First-principles data

## gas-phase reaction Nb((CH3)3CN)(N(CH3)2)3 → Nb((CH3)3CN)(CH3NCH2)(N(CH3)2) + HN(CH3)2
ωB97M(2)//PBE0-D3(BJ) results
remark: the same calculation in ωB97M-V missed its lab check on main-group barriers; the saddle lies below the separated products
activation enthalpy of an individual reaction step at 298 K: 146.7 kJ/mol

## gas-phase formation of Ta(HCOO)Br4 and HBr from TaBr5 and HCOOH by protonolysis
r2SCAN-D4//ωB97X-D3(BJ) results
remark: the same calculation in ωB97M-V missed its lab check on activation energies
Δ‡H at 298 K (singlet PES, referenced to separated reactants): -2.1 kJ/mol

## gas-phase reaction Ti(MeCp)(OtBu)3 → Ti(MeCp)(OH)(OtBu)2 + Me2C=CH2
PBE0-D3(BJ) results
remark: not checked against measurements
single-step barrier height in enthalpy at 298 K: 226.5 kJ/mol
molar entropy of activation for one step at 298 K and 1 bar: 6 J/(mol K)

## homogeneous gas reaction in which MoOF4 and SiH2Cl2 swap ligands to yield MoH(O)F3 and SiHCl2F
PBE0-D3(BJ)//ωB97X-D3(BJ) results
remark: not checked against measurements
Δ‡H at 298 K (singlet PES, referenced to separated reactants): 70.0 kJ/mol